DFT results

HISS predicts that the (100) surface of Cd1 S3 Zn2 (space group Imm2) (film thickness 9.7 Å) has a computed band gap of 3.61 eV.
HSE06 gives the (100) surface of Bi1 Y1 Zr1 (space group I4/mmm) (film thickness 4.3 Å) a computed band gap of 0.00 eV.
PBE0@PBE gives In6 S3 Se2 Te1 (space group Cm) a computed band gap of 1.85 eV.
LDA gives B2 C1 Ni2 Yb1 (space group I4/mmm) (remark: 4f levels left out) a computed band gap of 0.00 eV. When B2 C1 Ni2 Yb1 (I4/mmm) is measured, the band gap is 0 eV (a metal, no gap).
HSE06 gives Cd1 Hg2 Se2 Te3 Zn2 (space group Cm) a computed band gap of 0.90 eV.
HSE03 gives the (110) surface of Hf1 Pd1 Rh1 Sn1 (space group F-43m) (film thickness 4.6 Å) a computed band gap of 0.00 eV.
r2SCAN-L predicts that an isolated sheet of S5 Se1 Ta2 W1 (space group Cm) (2 ML) has a computed band gap of 0.00 eV.
rVV10 predicts that an isolated sheet of Hf1 S2 Se2 Zr1 (space group Cm) (2 ML) has a computed band gap of 0.72 eV.
HSE06+D3(BJ) predicts that a sheet of Th2S2SeH2 (space group R-3m) (1 layer) has a computed band gap of 3.65 eV.
AM05 gives Al1 Ga1 Nb2 O8 (space group Cm) a computed band gap of 3.53 eV.
PBEsol predicts that the (10-10) surface of Ti2Al (space group P63/mmc) (11.7 Å film) has a computed band gap of 0.00 eV.
HSE06 gives a (100) surface slab of Ba1 Pt4 Si4 (thickness: approx. 13 Å, indexing: ordered cell, substitution: Cu for outermost Pt) a computed band gap of 0.00 eV.
HSE06 gives the (110) surface of InAlSe2 (space group P-1) (14.1 Å film) a computed band gap of 1.41 eV.
HSE06 gives the (11-20) surface of In3Ga2P4Sb (space group R3m) (6.2 Å film) a computed band gap of 1.04 eV.
HSEsol gives a (001) surface slab of Ag5 Sc6 Sn1 (≈7-Å-thick layer, film plane {110} in the underlying cubic frame, outermost Ag exchanged for Cd) a computed band gap of 0.00 eV.
HSE06 gives the (110) surface of Ga1 Mg1 Zn1 (space group C2/m) (film thickness 11.1 Å) a computed band gap of 0.00 eV.
rSCAN predicts that Ag2 Sr1 Te2 (space group I4/mmm) has a computed band gap of 0.93 eV.
HISS gives a (11-20) surface slab of F6 Ir1 K1 (thickness: approx. 8 Å, indexing: ordered cell, substitution: Br for outermost F) (remark: doubtful: the cells may be in different spin or electronic states, so their differences needn't come from the stated change) a computed band gap of 0.99 eV.
PBEsol predicts that Mn1 Ni3 Se1 Te3 (space group R3m) has a computed band gap of 0.00 eV.
B3LYP predicts that Os4 S1 Sb4 Te3 (space group P1) has a computed band gap of 1.91 eV.
MS-B86bl predicts that Mg1 Ni1 Si1 (space group Pnma) has a computed band gap of 0.00 eV.
LDA predicts that F12 In4 Mo1 Na2 W1 (space group I4/mmm) has a computed band gap of 0.00 eV.
HSE06 gives Zn2SiO4 (space group R-3) a computed band gap of 4.83 eV. When it is measured, the band gap is 5.4 eV (willemite).
PBEsol predicts that Cu1 Si1 Sr2 (space group R3m) has a computed band gap of 0.00 eV.